Relaxed structures from a DFT study of these cases:
- a 2-atom Zn cluster on bare TiN(100)
- a single Zn adatom on bare TiN(100)
- a 3-atom Zn cluster on bare TiN(100)
- a 4-atom Zn cluster on bare TiN(100)
- a 5-atom Zn cluster on bare TiN(100)
- a 6-atom Zn cluster on bare TiN(100)

They can include metastable forms and reference structures, such as a clean host or a free molecule. Learned potentials proposed many of the starting structures, and made any amorphous part.

A slab (N52Ti52Zn3), relaxed in r2SCAN+rVV10 with the first 52 atoms held:
107
Lattice="10.77 0 0 0 10.77 0 0 0 24.9" pbc="T T F"
N 0 0 2
Ti 2.071 0.414 2
N 4.142 0.828 2
Ti 6.214 1.243 2
N 8.285 1.657 2
Ti 10.356 2.071 2
N 1.657 2.485 2
Ti 3.728 2.9 2
N 5.799 3.314 2
Ti 7.87 3.728 2
N 9.942 4.142 2
Ti 1.243 4.556 2
N 3.314 4.971 2
Ti 5.385 5.385 2
N 7.456 5.799 2
Ti 9.527 6.214 2
N 0.828 6.628 2
Ti 2.9 7.042 2
N 4.971 7.456 2
Ti 7.042 7.87 2
N 9.113 8.285 2
Ti 0.414 8.699 2
N 2.485 9.113 2
Ti 4.556 9.527 2
N 6.628 9.942 2
Ti 8.699 10.356 2
Ti 0 0 4.112
N 2.071 0.414 4.112
Ti 4.142 0.828 4.112
N 6.214 1.243 4.112
Ti 8.285 1.657 4.112
N 10.356 2.071 4.112
Ti 1.657 2.485 4.112
N 3.728 2.9 4.112
Ti 5.799 3.314 4.112
N 7.87 3.728 4.112
Ti 9.942 4.142 4.112
N 1.243 4.556 4.112
Ti 3.314 4.971 4.112
N 5.385 5.385 4.112
Ti 7.456 5.799 4.112
N 9.527 6.214 4.112
Ti 0.828 6.628 4.112
N 2.9 7.042 4.112
Ti 4.971 7.456 4.112
N 7.042 7.87 4.112
Ti 9.113 8.285 4.112
N 0.414 8.699 4.112
Ti 2.485 9.113 4.112
N 4.556 9.527 4.112
Ti 6.628 9.942 4.112
N 8.699 10.356 4.112
Ti 2.072 0.413 6.226
N 4.144 0.83 6.241
Ti 6.216 1.252 6.23
Ti 10.351 2.072 6.226
N 1.658 2.485 6.241
Ti 3.735 2.899 6.224
N 9.94 4.142 6.246
Ti 1.238 4.557 6.225
N 3.315 4.972 6.24
Ti 5.394 5.383 6.231
N 7.456 5.8 6.245
Ti 2.895 7.046 6.222
N 4.969 7.459 6.237
Ti 7.048 7.864 6.231
Ti 0.407 8.693 6.231
N 2.483 9.114 6.239
Ti 4.556 9.531 6.224
N 6.627 9.942 6.241
Ti 8.697 10.35 6.224
N 10.768 10.769 6.241
N 8.284 1.658 6.256
N 5.8 3.316 6.262
Ti 7.866 3.74 6.26
Ti 9.514 6.213 6.26
N 0.826 6.627 6.257
N 9.112 8.283 6.262
Ti 0.004 0.005 8.24
Ti 4.143 0.826 8.24
Ti 1.664 2.484 8.241
Ti 3.313 4.973 8.238
Ti 4.959 7.463 8.235
Ti 2.481 9.116 8.237
Ti 6.622 9.94 8.24
Ti 8.281 1.637 8.269
Ti 5.779 3.305 8.298
N 7.889 3.721 8.34
Ti 9.968 4.121 8.275
Ti 7.421 5.824 8.299
N 9.54 6.199 8.339
Ti 0.843 6.632 8.27
Ti 9.117 8.31 8.297
N 2.071 0.413 8.39
N 6.206 1.234 8.371
N 10.368 2.056 8.364
N 3.728 2.899 8.395
N 1.261 4.553 8.364
N 5.364 5.401 8.364
N 2.895 7.045 8.392
N 7.018 7.883 8.364
N 0.422 8.707 8.371
N 4.552 9.532 8.387
N 8.697 10.357 8.402
Zn 7.539 4.024 10.524
Zn 9.144 6.378 10.514
Zn 9.961 4.091 11.187

A slab (N52Ti52Zn3), relaxed in RPBE with the first 52 atoms held:
107
Lattice="10.77 0 0 0 10.77 0 0 0 24.9" pbc="T T F"
N 0 0 2
Ti 2.071 0.414 2
N 4.142 0.828 2
Ti 6.214 1.243 2
N 8.285 1.657 2
Ti 10.356 2.071 2
N 1.657 2.485 2
Ti 3.728 2.9 2
N 5.799 3.314 2
Ti 7.87 3.728 2
N 9.942 4.142 2
Ti 1.243 4.556 2
N 3.314 4.971 2
Ti 5.385 5.385 2
N 7.456 5.799 2
Ti 9.527 6.214 2
N 0.828 6.628 2
Ti 2.9 7.042 2
N 4.971 7.456 2
Ti 7.042 7.87 2
N 9.113 8.285 2
Ti 0.414 8.699 2
N 2.485 9.113 2
Ti 4.556 9.527 2
N 6.628 9.942 2
Ti 8.699 10.356 2
Ti 0 0 4.112
N 2.071 0.414 4.112
Ti 4.142 0.828 4.112
N 6.214 1.243 4.112
Ti 8.285 1.657 4.112
N 10.356 2.071 4.112
Ti 1.657 2.485 4.112
N 3.728 2.9 4.112
Ti 5.799 3.314 4.112
N 7.87 3.728 4.112
Ti 9.942 4.142 4.112
N 1.243 4.556 4.112
Ti 3.314 4.971 4.112
N 5.385 5.385 4.112
Ti 7.456 5.799 4.112
N 9.527 6.214 4.112
Ti 0.828 6.628 4.112
N 2.9 7.042 4.112
Ti 4.971 7.456 4.112
N 7.042 7.87 4.112
Ti 9.113 8.285 4.112
N 0.414 8.699 4.112
Ti 2.485 9.113 4.112
N 4.556 9.527 4.112
Ti 6.628 9.942 4.112
N 8.699 10.356 4.112
N 0 0.004 6.291
Ti 2.068 0.421 6.276
N 4.144 0.83 6.28
Ti 6.222 1.245 6.276
N 8.287 1.66 6.297
Ti 10.355 2.079 6.289
N 1.656 2.486 6.297
Ti 3.72 2.897 6.274
N 5.8 3.313 6.281
Ti 7.88 3.724 6.275
N 9.942 4.141 6.299
Ti 1.238 4.548 6.278
N 3.312 4.969 6.28
Ti 5.386 5.383 6.273
N 7.458 5.797 6.278
Ti 9.53 6.205 6.274
N 0.829 6.627 6.279
Ti 2.9 7.04 6.272
N 4.971 7.455 6.278
Ti 7.042 7.872 6.271
N 9.114 8.285 6.276
Ti 0.415 8.704 6.27
N 2.486 9.115 6.277
Ti 4.558 9.528 6.273
N 6.63 9.943 6.283
Ti 8.7 10.365 6.277
Ti 4.148 0.828 8.305
Ti 5.793 3.316 8.307
Ti 3.311 4.971 8.306
Ti 7.457 5.796 8.302
Ti 0.831 6.632 8.303
Ti 4.972 7.455 8.302
Ti 9.114 8.28 8.298
Ti 2.487 9.114 8.3
Ti 6.633 9.943 8.311
Ti 0 10.768 8.327
Ti 8.284 1.661 8.361
Ti 1.659 2.482 8.359
Ti 9.945 4.151 8.368
N 2.081 0.401 8.46
N 6.206 1.241 8.475
N 10.356 2.072 8.461
N 3.738 2.902 8.476
N 7.861 3.734 8.468
N 1.25 4.565 8.47
N 5.385 5.386 8.475
N 9.525 6.226 8.467
N 2.902 7.042 8.477
N 7.042 7.871 8.476
N 0.416 8.697 8.479
N 4.558 9.526 8.479
N 8.698 10.342 8.461
Zn 9.025 1.284 11.326
Zn 0.967 1.804 11.33
Zn 9.95 3.885 11.431

A slab (N52Ti52Zn3), relaxed in PBEsol with the first 52 atoms held:
107
Lattice="10.77 0 0 0 10.77 0 0 0 24.9" pbc="T T F"
N 0 0 2
Ti 2.071 0.414 2
N 4.142 0.828 2
Ti 6.214 1.243 2
N 8.285 1.657 2
Ti 10.356 2.071 2
N 1.657 2.485 2
Ti 3.728 2.9 2
N 5.799 3.314 2
Ti 7.87 3.728 2
N 9.942 4.142 2
Ti 1.243 4.556 2
N 3.314 4.971 2
Ti 5.385 5.385 2
N 7.456 5.799 2
Ti 9.527 6.214 2
N 0.828 6.628 2
Ti 2.9 7.042 2
N 4.971 7.456 2
Ti 7.042 7.87 2
N 9.113 8.285 2
Ti 0.414 8.699 2
N 2.485 9.113 2
Ti 4.556 9.527 2
N 6.628 9.942 2
Ti 8.699 10.356 2
Ti 0 0 4.112
N 2.071 0.414 4.112
Ti 4.142 0.828 4.112
N 6.214 1.243 4.112
Ti 8.285 1.657 4.112
N 10.356 2.071 4.112
Ti 1.657 2.485 4.112
N 3.728 2.9 4.112
Ti 5.799 3.314 4.112
N 7.87 3.728 4.112
Ti 9.942 4.142 4.112
N 1.243 4.556 4.112
Ti 3.314 4.971 4.112
N 5.385 5.385 4.112
Ti 7.456 5.799 4.112
N 9.527 6.214 4.112
Ti 0.828 6.628 4.112
N 2.9 7.042 4.112
Ti 4.971 7.456 4.112
N 7.042 7.87 4.112
Ti 9.113 8.285 4.112
N 0.414 8.699 4.112
Ti 2.485 9.113 4.112
N 4.556 9.527 4.112
Ti 6.628 9.942 4.112
N 8.699 10.356 4.112
N 10.769 0.002 6.234
Ti 2.067 0.42 6.21
N 4.141 0.829 6.221
Ti 6.214 1.247 6.206
N 8.284 1.659 6.225
Ti 10.355 2.084 6.236
N 1.656 2.487 6.237
Ti 3.722 2.901 6.202
N 5.8 3.314 6.234
Ti 7.883 3.732 6.236
N 9.942 4.142 6.221
Ti 1.237 4.55 6.21
N 3.314 4.971 6.221
Ti 5.393 5.383 6.209
N 7.458 5.799 6.239
Ti 9.526 6.205 6.209
N 0.831 6.629 6.218
Ti 2.903 7.043 6.203
N 4.972 7.454 6.221
Ti 7.041 7.863 6.203
N 9.114 8.284 6.22
Ti 0.418 8.703 6.201
N 2.486 9.116 6.219
Ti 4.555 9.525 6.204
N 6.627 9.94 6.221
Ti 8.699 10.361 6.205
Ti 4.147 0.824 8.201
Ti 8.264 1.629 8.234
Ti 1.682 2.482 8.249
Ti 5.778 3.315 8.226
Ti 3.312 4.977 8.201
Ti 7.447 5.819 8.249
Ti 0.835 6.639 8.197
Ti 4.968 7.455 8.202
Ti 9.115 8.285 8.199
Ti 2.488 9.118 8.199
Ti 6.625 9.932 8.202
Ti 0.003 10.757 8.226
N 2.078 0.407 8.347
N 6.197 1.23 8.339
N 10.341 2.055 8.314
N 7.863 3.708 8.312
Ti 9.968 4.177 8.252
N 1.257 4.581 8.337
N 5.377 5.391 8.346
N 9.542 6.234 8.337
N 8.695 10.337 8.34
N 3.729 2.901 8.366
N 2.904 7.046 8.354
N 7.041 7.869 8.361
N 0.418 8.703 8.357
N 4.554 9.526 8.356
Zn 10.598 2.558 10.507
Zn 8.206 4.046 10.485
Zn 8.355 1.591 11.114

A slab (N52Ti52Zn4), relaxed in r2SCAN+rVV10 with the first 52 atoms held:
108
Lattice="10.77 0 0 0 10.77 0 0 0 24.9" pbc="T T F"
N 0 0 2
Ti 2.071 0.414 2
N 4.142 0.828 2
Ti 6.214 1.243 2
N 8.285 1.657 2
Ti 10.356 2.071 2
N 1.657 2.485 2
Ti 3.728 2.9 2
N 5.799 3.314 2
Ti 7.87 3.728 2
N 9.942 4.142 2
Ti 1.243 4.556 2
N 3.314 4.971 2
Ti 5.385 5.385 2
N 7.456 5.799 2
Ti 9.527 6.214 2
N 0.828 6.628 2
Ti 2.9 7.042 2
N 4.971 7.456 2
Ti 7.042 7.87 2
N 9.113 8.285 2
Ti 0.414 8.699 2
N 2.485 9.113 2
Ti 4.556 9.527 2
N 6.628 9.942 2
Ti 8.699 10.356 2
Ti 0 0 4.112
N 2.071 0.414 4.112
Ti 4.142 0.828 4.112
N 6.214 1.243 4.112
Ti 8.285 1.657 4.112
N 10.356 2.071 4.112
Ti 1.657 2.485 4.112
N 3.728 2.9 4.112
Ti 5.799 3.314 4.112
N 7.87 3.728 4.112
Ti 9.942 4.142 4.112
N 1.243 4.556 4.112
Ti 3.314 4.971 4.112
N 5.385 5.385 4.112
Ti 7.456 5.799 4.112
N 9.527 6.214 4.112
Ti 0.828 6.628 4.112
N 2.9 7.042 4.112
Ti 4.971 7.456 4.112
N 7.042 7.87 4.112
Ti 9.113 8.285 4.112
N 0.414 8.699 4.112
Ti 2.485 9.113 4.112
N 4.556 9.527 4.112
Ti 6.628 9.942 4.112
N 8.699 10.356 4.112
N -0.001 0 6.24
Ti 2.073 0.417 6.217
N 4.141 0.829 6.24
Ti 6.209 1.241 6.217
N 8.284 1.657 6.236
Ti 10.359 2.083 6.225
Ti 3.721 2.898 6.222
N 5.8 3.314 6.239
Ti 7.879 3.733 6.226
N 9.941 4.143 6.244
Ti 1.232 4.562 6.246
Ti 5.387 5.384 6.216
N 0.829 6.627 6.241
Ti 2.886 7.037 6.23
N 4.969 7.455 6.239
Ti 7.048 7.869 6.221
Ti 0.414 8.684 6.225
N 2.485 9.112 6.242
Ti 4.556 9.529 6.218
N 6.627 9.94 6.238
Ti 8.696 10.353 6.216
N 1.656 2.487 6.258
N 3.313 4.969 6.251
N 7.458 5.8 6.256
Ti 9.54 6.205 6.257
N 9.114 8.283 6.255
Ti 10.769 0.002 8.229
Ti 4.144 0.83 8.233
Ti 8.28 1.648 8.227
Ti 5.802 3.308 8.23
Ti 4.965 7.46 8.229
Ti 2.485 9.122 8.235
Ti 6.623 9.938 8.229
Ti 1.664 2.468 8.279
Ti 9.932 4.109 8.293
N 1.26 4.56 8.31
Ti 3.334 4.967 8.255
Ti 7.423 5.8 8.266
N 9.521 6.222 8.33
Ti 0.854 6.644 8.315
Ti 9.109 8.311 8.262
N 2.072 0.413 8.384
N 6.21 1.24 8.376
N 10.343 2.051 8.358
N 3.737 2.893 8.368
N 7.86 3.712 8.366
N 5.386 5.384 8.388
N 2.921 7.053 8.355
N 7.032 7.878 8.366
N 0.415 8.721 8.351
N 4.558 9.529 8.378
N 8.695 10.355 8.382
Zn 9.628 6.02 10.441
Zn 0.905 4.265 10.583
Zn 1.251 6.706 11.152
Zn 10.632 5.413 12.731

A slab (N52Ti52Zn4), relaxed in r2SCAN+rVV10 with the first 52 atoms held:
108
Lattice="10.77 0 0 0 10.77 0 0 0 24.9" pbc="T T F"
N 0 0 2
Ti 2.071 0.414 2
N 4.142 0.828 2
Ti 6.214 1.243 2
N 8.285 1.657 2
Ti 10.356 2.071 2
N 1.657 2.485 2
Ti 3.728 2.9 2
N 5.799 3.314 2
Ti 7.87 3.728 2
N 9.942 4.142 2
Ti 1.243 4.556 2
N 3.314 4.971 2
Ti 5.385 5.385 2
N 7.456 5.799 2
Ti 9.527 6.214 2
N 0.828 6.628 2
Ti 2.9 7.042 2
N 4.971 7.456 2
Ti 7.042 7.87 2
N 9.113 8.285 2
Ti 0.414 8.699 2
N 2.485 9.113 2
Ti 4.556 9.527 2
N 6.628 9.942 2
Ti 8.699 10.356 2
Ti 0 0 4.112
N 2.071 0.414 4.112
Ti 4.142 0.828 4.112
N 6.214 1.243 4.112
Ti 8.285 1.657 4.112
N 10.356 2.071 4.112
Ti 1.657 2.485 4.112
N 3.728 2.9 4.112
Ti 5.799 3.314 4.112
N 7.87 3.728 4.112
Ti 9.942 4.142 4.112
N 1.243 4.556 4.112
Ti 3.314 4.971 4.112
N 5.385 5.385 4.112
Ti 7.456 5.799 4.112
N 9.527 6.214 4.112
Ti 0.828 6.628 4.112
N 2.9 7.042 4.112
Ti 4.971 7.456 4.112
N 7.042 7.87 4.112
Ti 9.113 8.285 4.112
N 0.414 8.699 4.112
Ti 2.485 9.113 4.112
N 4.556 9.527 4.112
Ti 6.628 9.942 4.112
N 8.699 10.356 4.112
N 0.001 0 6.239
Ti 2.073 0.421 6.222
Ti 6.208 1.251 6.225
N 8.284 1.655 6.237
Ti 10.358 2.07 6.216
N 5.798 3.313 6.241
Ti 7.856 3.729 6.228
N 9.941 4.142 6.239
Ti 1.256 4.557 6.223
N 3.315 4.971 6.241
Ti 5.378 5.375 6.232
Ti 9.524 6.215 6.216
N 0.828 6.628 6.237
Ti 2.904 7.031 6.229
Ti 7.041 7.864 6.223
N 9.111 8.283 6.24
Ti 0.412 8.699 6.217
N 2.486 9.112 6.239
Ti 4.558 9.527 6.216
N 6.627 9.941 6.241
Ti 8.698 10.351 6.218
N 4.142 0.831 6.256
N 1.659 2.487 6.257
Ti 3.738 2.912 6.264
N 7.455 5.798 6.252
N 4.97 7.456 6.251
Ti 8.293 1.65 8.229
Ti 9.938 4.144 8.228
Ti 0.819 6.627 8.229
Ti 9.109 8.283 8.232
Ti 2.48 9.108 8.229
Ti 6.631 9.941 8.231
Ti 0.003 10.764 8.229
Ti 4.144 0.792 8.26
Ti 1.625 2.482 8.261
Ti 5.836 3.321 8.298
Ti 3.311 5.008 8.299
N 5.396 5.402 8.302
Ti 7.458 5.805 8.261
Ti 4.976 7.466 8.259
N 2.063 0.405 8.37
N 6.227 1.23 8.363
N 10.357 2.068 8.383
N 3.723 2.892 8.352
N 7.897 3.718 8.359
N 1.228 4.563 8.363
N 9.528 6.215 8.38
N 2.879 7.062 8.358
N 7.046 7.873 8.378
N 0.41 8.7 8.377
N 4.556 9.529 8.388
N 8.7 10.351 8.377
Zn 3.875 3.108 10.415
Zn 6.175 4.34 10.965
Zn 4.065 5.7 10.984
Zn 4.413 3.909 12.79

A slab (N52Ti52Zn4), relaxed in r2SCAN+rVV10 with the first 52 atoms held:
108
Lattice="10.77 0 0 0 10.77 0 0 0 24.9" pbc="T T F"
N 0 0 2
Ti 2.071 0.414 2
N 4.142 0.828 2
Ti 6.214 1.243 2
N 8.285 1.657 2
Ti 10.356 2.071 2
N 1.657 2.485 2
Ti 3.728 2.9 2
N 5.799 3.314 2
Ti 7.87 3.728 2
N 9.942 4.142 2
Ti 1.243 4.556 2
N 3.314 4.971 2
Ti 5.385 5.385 2
N 7.456 5.799 2
Ti 9.527 6.214 2
N 0.828 6.628 2
Ti 2.9 7.042 2
N 4.971 7.456 2
Ti 7.042 7.87 2
N 9.113 8.285 2
Ti 0.414 8.699 2
N 2.485 9.113 2
Ti 4.556 9.527 2
N 6.628 9.942 2
Ti 8.699 10.356 2
Ti 0 0 4.112
N 2.071 0.414 4.112
Ti 4.142 0.828 4.112
N 6.214 1.243 4.112
Ti 8.285 1.657 4.112
N 10.356 2.071 4.112
Ti 1.657 2.485 4.112
N 3.728 2.9 4.112
Ti 5.799 3.314 4.112
N 7.87 3.728 4.112
Ti 9.942 4.142 4.112
N 1.243 4.556 4.112
Ti 3.314 4.971 4.112
N 5.385 5.385 4.112
Ti 7.456 5.799 4.112
N 9.527 6.214 4.112
Ti 0.828 6.628 4.112
N 2.9 7.042 4.112
Ti 4.971 7.456 4.112
N 7.042 7.87 4.112
Ti 9.113 8.285 4.112
N 0.414 8.699 4.112
Ti 2.485 9.113 4.112
N 4.556 9.527 4.112
Ti 6.628 9.942 4.112
N 8.699 10.356 4.112
N 0 0 6.191
Ti 2.069 0.415 6.248
Ti 6.223 1.246 6.219
Ti 10.354 2.071 6.248
Ti 3.722 2.899 6.226
N 5.797 3.314 6.239
Ti 7.872 3.722 6.226
Ti 1.245 4.548 6.219
N 3.314 4.973 6.239
Ti 5.385 5.385 6.225
N 7.456 5.797 6.239
Ti 9.525 6.222 6.219
Ti 2.898 7.048 6.226
N 4.973 7.456 6.238
Ti 7.048 7.871 6.226
Ti 0.416 8.699 6.247
Ti 4.547 9.524 6.219
Ti 8.701 10.355 6.248
N 4.145 0.828 6.259
N 8.285 1.659 6.261
N 1.658 2.486 6.261
N 9.942 4.145 6.262
N 0.828 6.625 6.262
N 9.112 8.284 6.261
N 2.486 9.111 6.261
N 6.625 9.942 6.259
Ti 0 0 8.175
Ti 5.792 3.319 8.239
Ti 3.318 4.978 8.239
Ti 7.452 5.792 8.239
Ti 4.978 7.451 8.239
N 2.082 0.416 8.338
Ti 4.166 0.835 8.262
Ti 8.254 1.678 8.323
N 10.355 2.077 8.328
Ti 1.678 2.516 8.323
Ti 9.935 4.165 8.27
Ti 0.835 6.605 8.27
Ti 9.092 8.254 8.323
N 0.415 8.693 8.328
Ti 2.516 9.092 8.323
Ti 6.605 9.935 8.262
N 8.688 10.354 8.338
N 6.204 1.249 8.387
N 3.735 2.91 8.382
N 7.859 3.736 8.379
N 1.25 4.567 8.385
N 5.385 5.385 8.385
N 9.52 6.203 8.385
N 2.911 7.034 8.379
N 7.035 7.86 8.381
N 4.566 9.521 8.387
Zn 1.689 0.349 10.418
Zn 10.405 1.763 10.411
Zn 0.365 9.007 10.411
Zn 9.081 10.421 10.418

A slab (N52Ti52Zn4), relaxed in r2SCAN+rVV10 with the first 52 atoms held:
108
Lattice="10.77 0 0 0 10.77 0 0 0 24.9" pbc="T T F"
N 0 0 2
Ti 2.071 0.414 2
N 4.142 0.828 2
Ti 6.214 1.243 2
N 8.285 1.657 2
Ti 10.356 2.071 2
N 1.657 2.485 2
Ti 3.728 2.9 2
N 5.799 3.314 2
Ti 7.87 3.728 2
N 9.942 4.142 2
Ti 1.243 4.556 2
N 3.314 4.971 2
Ti 5.385 5.385 2
N 7.456 5.799 2
Ti 9.527 6.214 2
N 0.828 6.628 2
Ti 2.9 7.042 2
N 4.971 7.456 2
Ti 7.042 7.87 2
N 9.113 8.285 2
Ti 0.414 8.699 2
N 2.485 9.113 2
Ti 4.556 9.527 2
N 6.628 9.942 2
Ti 8.699 10.356 2
Ti 0 0 4.112
N 2.071 0.414 4.112
Ti 4.142 0.828 4.112
N 6.214 1.243 4.112
Ti 8.285 1.657 4.112
N 10.356 2.071 4.112
Ti 1.657 2.485 4.112
N 3.728 2.9 4.112
Ti 5.799 3.314 4.112
N 7.87 3.728 4.112
Ti 9.942 4.142 4.112
N 1.243 4.556 4.112
Ti 3.314 4.971 4.112
N 5.385 5.385 4.112
Ti 7.456 5.799 4.112
N 9.527 6.214 4.112
Ti 0.828 6.628 4.112
N 2.9 7.042 4.112
Ti 4.971 7.456 4.112
N 7.042 7.87 4.112
Ti 9.113 8.285 4.112
N 0.414 8.699 4.112
Ti 2.485 9.113 4.112
N 4.556 9.527 4.112
Ti 6.628 9.942 4.112
N 8.699 10.356 4.112
N 0 0.001 6.241
Ti 2.073 0.417 6.222
N 4.143 0.83 6.237
Ti 6.214 1.242 6.225
N 8.285 1.658 6.244
Ti 10.356 2.088 6.232
Ti 3.722 2.904 6.226
N 5.801 3.315 6.241
Ti 7.884 3.736 6.235
N 9.941 4.143 6.244
Ti 5.384 5.386 6.22
N 0.828 6.626 6.246
Ti 2.892 7.035 6.232
N 4.97 7.456 6.24
Ti 7.049 7.87 6.228
Ti 0.413 8.686 6.229
N 2.486 9.113 6.237
Ti 4.559 9.529 6.224
N 6.629 9.941 6.239
Ti 8.699 10.354 6.221
N 1.657 2.487 6.255
Ti 1.229 4.565 6.264
N 3.312 4.97 6.259
N 7.457 5.801 6.255
Ti 9.539 6.204 6.263
N 9.114 8.283 6.26
Ti 0.002 -0.001 8.237
Ti 4.148 0.832 8.235
Ti 8.283 1.65 8.244
Ti 5.804 3.309 8.239
Ti 4.966 7.463 8.238
Ti 2.489 9.123 8.235
Ti 6.624 9.941 8.238
Ti 1.662 2.462 8.269
Ti 9.923 4.12 8.334
N 1.249 4.545 8.333
Ti 3.346 4.968 8.28
Ti 7.428 5.801 8.268
N 9.513 6.213 8.33
Ti 0.85 6.658 8.304
Ti 9.104 8.31 8.283
N 2.075 0.415 8.391
N 6.211 1.242 8.389
N 10.357 2.046 8.359
N 3.738 2.891 8.37
N 7.848 3.717 8.36
N 5.384 5.386 8.401
N 2.912 7.06 8.372
N 7.032 7.88 8.372
N 0.425 8.717 8.371
N 4.56 9.531 8.386
N 8.698 10.355 8.393
Zn 1.229 4.796 10.472
Zn 9.764 6.326 10.482
Zn 9.719 3.868 11.176
Zn 0.059 5.449 12.686

A slab (N52Ti52Zn4), relaxed in r2SCAN+rVV10 with the first 52 atoms held:
108
Lattice="10.77 0 0 0 10.77 0 0 0 24.9" pbc="T T F"
N 0 0 2
Ti 2.071 0.414 2
N 4.142 0.828 2
Ti 6.214 1.243 2
N 8.285 1.657 2
Ti 10.356 2.071 2
N 1.657 2.485 2
Ti 3.728 2.9 2
N 5.799 3.314 2
Ti 7.87 3.728 2
N 9.942 4.142 2
Ti 1.243 4.556 2
N 3.314 4.971 2
Ti 5.385 5.385 2
N 7.456 5.799 2
Ti 9.527 6.214 2
N 0.828 6.628 2
Ti 2.9 7.042 2
N 4.971 7.456 2
Ti 7.042 7.87 2
N 9.113 8.285 2
Ti 0.414 8.699 2
N 2.485 9.113 2
Ti 4.556 9.527 2
N 6.628 9.942 2
Ti 8.699 10.356 2
Ti 0 0 4.112
N 2.071 0.414 4.112
Ti 4.142 0.828 4.112
N 6.214 1.243 4.112
Ti 8.285 1.657 4.112
N 10.356 2.071 4.112
Ti 1.657 2.485 4.112
N 3.728 2.9 4.112
Ti 5.799 3.314 4.112
N 7.87 3.728 4.112
Ti 9.942 4.142 4.112
N 1.243 4.556 4.112
Ti 3.314 4.971 4.112
N 5.385 5.385 4.112
Ti 7.456 5.799 4.112
N 9.527 6.214 4.112
Ti 0.828 6.628 4.112
N 2.9 7.042 4.112
Ti 4.971 7.456 4.112
N 7.042 7.87 4.112
Ti 9.113 8.285 4.112
N 0.414 8.699 4.112
Ti 2.485 9.113 4.112
N 4.556 9.527 4.112
Ti 6.628 9.942 4.112
N 8.699 10.356 4.112
N 0 0 6.241
Ti 2.089 0.414 6.232
N 4.143 0.829 6.243
Ti 10.354 2.072 6.219
N 1.658 2.485 6.243
Ti 3.736 2.884 6.234
Ti 7.871 3.721 6.227
N 9.941 4.141 6.239
Ti 1.241 4.556 6.224
N 3.315 4.969 6.241
Ti 5.387 5.386 6.219
N 7.456 5.8 6.24
Ti 9.529 6.211 6.223
N 0.83 6.628 6.236
Ti 2.903 7.049 6.225
Ti 7.035 7.879 6.231
N 9.113 8.284 6.237
Ti 0.417 8.697 6.221
N 6.627 9.941 6.246
Ti 8.686 10.358 6.228
Ti 6.204 1.231 6.262
N 8.283 1.656 6.259
N 5.801 3.313 6.254
N 4.97 7.458 6.258
N 2.487 9.113 6.256
Ti 4.564 9.542 6.265
Ti 10.767 -0.001 8.236
Ti 1.649 2.486 8.243
Ti 9.941 4.146 8.237
Ti 3.308 4.964 8.236
Ti 7.465 5.804 8.236
Ti 0.832 6.622 8.234
Ti 9.124 8.281 8.233
Ti 4.121 0.852 8.334
N 6.213 1.258 8.327
Ti 8.31 1.666 8.282
Ti 5.801 3.344 8.267
Ti 4.968 7.42 8.276
Ti 2.457 9.11 8.269
N 4.546 9.52 8.333
Ti 6.661 9.92 8.303
N 2.046 0.413 8.357
N 10.355 2.072 8.393
N 3.717 2.923 8.361
N 7.88 3.739 8.371
N 1.242 4.559 8.388
N 5.386 5.386 8.4
N 9.531 6.21 8.385
N 2.891 7.032 8.37
N 7.059 7.859 8.373
N 0.416 8.695 8.392
N 8.716 10.345 8.37
Zn 6.334 1.008 10.478
Zn 4.76 9.581 10.451
Zn 3.891 1.112 11.18
Zn 5.43 10.695 12.663
